Calculated properties

Within PBEsol, monoclinic La2ScLuO6 (Pm, no. 6) (same cell size and shape as La2YLuO6) is found to have an electron band mass of 1.59 m_0.

Within HSE06, trigonal Y3As2Bi (P-3m1, no. 164) (P3m1 configuration, 17% heteroatomic pairs) (remark: doubtful: it includes the strain energy of another functional's geometry) is found to have a formation energy per atom of -1.58 eV per atom.

Within PBEsol, monoclinic SrBiO3 (-1.5% isotropic strain within the (010) plane) (remark: doubtful) is found to have a directionally averaged hole effective mass (harmonic mean) of 0.926 m_0.

Ca3BeN2O (P4/mmm) was studied in HISS, where its elastic modulus C13 equals 51.95 GPa, its elastic modulus C33 equals 232.8 GPa, its elastic modulus C44 equals 27.58 GPa, its νH equals 0.285, its polycrystalline longitudinal sound velocity equals 7.681 km/s and its speed of sound (shear waves, polycrystal) equals 4.208 km/s.